Simulation summary

Formula, System, Method, Remark, Result
"t-HfO2 (100) slab in vacuum (P42/nmc, 5 cation layers)", "indexed with a = 3.6 Å, b = 3.6 Å, c = 5.2 Å, no adsorbates", r2SCAN+rVV10, not checked against measurements, mean bond length of O bound to 3 cations (at the surface) 2.16 Å; mean Bader charge of O bound to 3 cations (at the surface) -1.33 e
a free-standing (111) film of 5 cation layers cut from polar orthorhombic (Pca21) ZrO2, "polar axis c, with 2 × (O replaced by 2 F) on each face per 46 Å² cell", r2SCAN+rVV10, not checked against measurements; it may have no barrier to the lower form; only metastable, mean bond length of O bound to 3 cations (at the polarization's positive face) 2.13 Å; mean Bader charge of O bound to 3 cations (at the polarization's positive face) -1.33 e; mean bond length of O bound to 4 cations (at the polarization's positive face) 2.22 Å; mean Bader charge of O bound to 4 cations (at the polarization's positive face) -1.36 e
a free-standing (001) film of 6 cation layers cut from polar orthorhombic (Pca21) Hf0.5Zr0.5O2, "polar axis c, Hf and Zr in alternate planes, with 3 H2O taken up on each face and 1 × (H⁺ taken off on the positive face and H⁺ added on the negative face) per 26 Å² cell", r2SCAN+rVV10, not checked against measurements, mean bond length of O bound to 3 cations (at the polarization's negative face) 2.11 Å; mean Bader charge of O bound to 3 cations (at the polarization's negative face) -1.33 e; mean bond length of OH bound to 1 cation (at the polarization's negative face) 2.17 Å; mean Bader charge of OH bound to 1 cation (at the polarization's negative face) -0.68 e; mean bond length of OH bound to 2 cations (at the polarization's negative face) 2.17 Å; mean Bader charge of OH bound to 2 cations (at the polarization's negative face) -0.68 e